monoclinic SnGe9 [Cm, monoclinic], neutral Ge vacancy (site 5 of 9), 30-atom simulation cell by r2SCAN meta-GGA → density of states within about 0.4 eV of the Fermi level 0.195 states/eV per atom
hexagonal TaWS4 [P-6m2, hexagonal] by vdW-DF-C09 → density of states within about 0.4 eV of the Fermi level 0.334 states/eV per atom
orthorhombic Zr2NbMoN4 [Pmm2, orthorhombic] by r2SCAN+rVV10 → density of states within about 0.4 eV of the Fermi level 0.370 states/eV per atom
L12 TiPd3 [Pm-3m, cubic], Hf-on-Ti substitution, 1 of 8 replaced by DFT (PBEsol) → density of states within about 0.4 eV of the Fermi level 0.340 states/eV per atom
trigonal SnGe3 [P3m1, trigonal], P-on-Sn substitution (next to 1 Ge and 3 Sn), x_P = 16.7% by DFT (PBEsol) → density of states within about 0.4 eV of the Fermi level 0.193 states/eV per atom
monoclinic Ga2NAs [Cm, monoclinic] by r2SCAN+rVV10 → density of states within about 0.4 eV of the Fermi level 0.048 states/eV per atom
trigonal Ga4N3As [P3m1, trigonal] by DFT-LDA → density of states within about 0.4 eV of the Fermi level 0.133 states/eV per atom
monoclinic Cu3Al [P21/m, monoclinic], neutral Cu vacancy (next to 1 Al and 11 Cu), 32-atom simulation cell by DFT (PBEsol) → density of states within about 0.4 eV of the Fermi level 0.287 states/eV per atom
PdNiSi [P31m], neutral Ni-on-Pd antisite, 27-atom cell by r2SCAN meta-GGA → density of states within about 0.4 eV of the Fermi level 0.223 states/eV per atom
monoclinic CuAl7 [C2/m, monoclinic], neutral Cu on the Al site (site 2 of 4), 24-atom simulation cell by r2SCAN meta-GGA → density of states within about 0.4 eV of the Fermi level 0.374 states/eV per atom
TaMoS4, neutral Ta vacancy in a sheet, 36-atom simulation cell by DFT (PBEsol) → density of states within about 0.4 eV of the Fermi level 0.546 states/eV per atom
trigonal RuIr2Si6 [P-3m1, trigonal] by DFT (PBEsol) → density of states within about 0.4 eV of the Fermi level 0.456 states/eV per atom